Calculated properties

Formula, Symmetry, System, Method, Result
Mo2WSn6, C222, -, PET-OMAD-S (machine-learned potential), transverse sound velocity v_t of the polycrystalline aggregate 2.563 km s⁻¹; Θ_D (elastic) 318.3 K
Ga2Al3As5 (11-20) surface, Cm, 8.0 Å slab, PBEsol, surface formation energy 0.75 J m⁻²
Sc3In2N5, C2/m, "Pb substituting for In, 1 in 6", LAK, calculated largest energy gap near the Fermi level 1.411 eV; calculated gap between the highest occupied and lowest unoccupied levels 0.000 eV
Si2CGe, R3m, "Sb substituting for Si (Sb_Si) (3-fold site), Sb doping level: 12.5%", LDA, DOS near E_F (about ±0.4 eV) 0.188 states/eV per atom